Simulation summary

ωB97X-D3(BJ) gives the vapor-phase ligand metathesis of WBr5 with Al(C2H5)3 giving W(C2H5)Br4 and Al(C2H5)2Br a W-C distance (new bond in the first product) of 2.10 Å, a W-C Mayer bond order (new bond in the first product) of 1.00, a Hirshfeld charge on the W in the first product of 0.41 e, a Al-Br distance (new bond in the second product) of 2.27 Å, a Al-Br Mayer bond order (new bond in the second product) of 1.12 and a Hirshfeld charge on the Al in the second product of 0.54 e.
ωB97X-D3(BJ) gives the gas-phase reaction W(CH<sub>3</sub>)<sub>6</sub> + HI → W(CH<sub>3</sub>)<sub>5</sub>I + CH<sub>4</sub> a W-C distance (reacting bond in the first reactant) of 2.13 Å, a W-C Mayer bond order (reacting bond in the first reactant) of 1.09, a Hirshfeld charge on the W in the first reactant of 0.64 e, a H-I distance (reacting bond in the second reactant) of 1.61 Å and a H-I Mayer bond order (reacting bond in the second reactant) of 0.99.
ωB97X-D3(BJ) gives the gas-phase adduct of W(CH<sub>3</sub>)<sub>5</sub>(NH<sub>2</sub>) with NH<sub>3</sub> preceding protonolysis to W(CH<sub>3</sub>)<sub>4</sub>(NH<sub>2</sub>)<sub>2</sub> and CH<sub>4</sub> (calculated as a singlet) a W-C distance (bond that the reaction breaks) of 2.24 Å, a W-C Mayer bond order (bond that the reaction breaks) of 1.00, a H-N distance (bond that the reaction breaks) of 1.01 Å, a H-N Mayer bond order (bond that the reaction breaks) of 0.95, a W-N distance (bond that the reaction forms) of 2.31 Å and a W-N Mayer bond order (bond that the reaction forms) of 0.48.